DFT-r2SCAN predicts that CaRh2IrC [#123] has a resistivity times mean free path along worst axis of 11.3 ×10⁻¹⁶ Ω m² and a spin polarisation of current of -9 %.

DFT-r2SCAN gives YMg6Ag2 [#123] a resistivity times mean free path along worst axis of 14.4 ×10⁻¹⁶ Ω m².

DFT-r2SCAN predicts that Ti2FeIr9 [#123] has a resistivity times mean free path along worst axis of 12.3 ×10⁻¹⁶ Ω m² and a spin polarisation of current of -2 %.

DFT-r2SCAN gives CuAg4 [#139] a resistivity times mean free path along worst axis of 9.29 ×10⁻¹⁶ Ω m².

r²SCAN+rVV10 predicts that Ba6Te3SCl2 [C2/m] has a resistivity times mean free path along worst axis of 34.7 ×10⁻¹⁶ Ω m².

DFT-r2SCAN predicts that VCoGa [#194] has a resistivity times mean free path along worst axis of 13.2 ×10⁻¹⁶ Ω m².

DFT-r2SCAN gives Ca2GaSi3 [#69] a resistivity times mean free path along worst axis of 29.3 ×10⁻¹⁶ Ω m².

DFT-r2SCAN predicts that Sc2Mg2AgAu2Zn [#115] has a resistivity times mean free path along worst axis of 12.6 ×10⁻¹⁶ Ω m².

DFT-r2SCAN predicts that V5NiPd4 [P4/mmm] has a resistivity times mean free path along worst axis of 11.3 ×10⁻¹⁶ Ω m².

DFT-r2SCAN predicts that La2GaSi2 [#12] has a resistivity times mean free path along worst axis of 46.1 ×10⁻¹⁶ Ω m².

DFT-r2SCAN gives HfZrTiNiPd3As4 [#6] a resistivity times mean free path along worst axis of 227 ×10⁻¹⁶ Ω m².

DFT-r2SCAN gives Ca2Pt4InGa3 [P-4m2] a resistivity times mean free path along worst axis of 24.5 ×10⁻¹⁶ Ω m².

DFT-r2SCAN predicts that Pd3AuZn6 [#11] has a resistivity times mean free path along worst axis of 15.8 ×10⁻¹⁶ Ω m².

DFT-r2SCAN gives CaRhZn [Imma] a resistivity times mean free path along worst axis of 22.8 ×10⁻¹⁶ Ω m².

DFT-r2SCAN predicts that CrCoAl12 [#38] has a resistivity times mean free path along worst axis of 53.2 ×10⁻¹⁶ Ω m².

DFT-r2SCAN gives SrPd2Zn2 [#139] a resistivity times mean free path along worst axis of 24.0 ×10⁻¹⁶ Ω m².

DFT-r2SCAN predicts that MnAl4 [#8] has a resistivity times mean free path along worst axis of 62.9 ×10⁻¹⁶ Ω m².

DFT-r2SCAN gives Pt6Ge2Si [#189] a resistivity times mean free path along worst axis of 25.0 ×10⁻¹⁶ Ω m².

r²SCAN+rVV10 gives La5SbS4 [#139] a resistivity times mean free path along worst axis of 23.6 ×10⁻¹⁶ Ω m².

DFT-r2SCAN gives Ta2Nb5Sn [#139] a resistivity times mean free path along worst axis of 12.8 ×10⁻¹⁶ Ω m².

DFT-r2SCAN gives LaIrPdSn2 [#11] a resistivity times mean free path along worst axis of 33.1 ×10⁻¹⁶ Ω m².

DFT-r2SCAN predicts that AgTi4S8 [C2/m] has a resistivity times mean free path along worst axis of 85.1 ×10⁻¹⁶ Ω m².

DFT-r2SCAN gives Zr2Pd3 [#63] a resistivity times mean free path along worst axis of 21.6 ×10⁻¹⁶ Ω m².

DFT-r2SCAN predicts that Ti3Mn2Pd [#123] has a resistivity times mean free path along worst axis of 32.3 ×10⁻¹⁶ Ω m².

DFT-r2SCAN gives TaNi6Zn [P-6m2] a resistivity times mean free path along worst axis of 35.0 ×10⁻¹⁶ Ω m².

DFT-r2SCAN gives La2MgGa [#123] a resistivity times mean free path along worst axis of 19.2 ×10⁻¹⁶ Ω m².

DFT-r2SCAN predicts that TiNiSi-type MnNiSi has a resistivity times mean free path along worst axis of 28.8 ×10⁻¹⁶ Ω m² and a spin polarisation of current of 79 %.

DFT-r2SCAN gives Ti4NbN4 [#87] a resistivity times mean free path along worst axis of 23.5 ×10⁻¹⁶ Ω m².

DFT-r2SCAN gives Y3Sc4 [#12] a resistivity times mean free path along worst axis of 34.0 ×10⁻¹⁶ Ω m² and a spin polarisation of current of -4 %.

DFT-r2SCAN predicts that La6CoAu2N [#14] has a resistivity times mean free path along worst axis of 36.7 ×10⁻¹⁶ Ω m².

DFT-r2SCAN gives Y5Zn2Sn [#140] a resistivity times mean free path along worst axis of 63.9 ×10⁻¹⁶ Ω m².

DFT-r2SCAN predicts that Sc2Pd2Ga [#71] has a resistivity times mean free path along worst axis of 42.7 ×10⁻¹⁶ Ω m².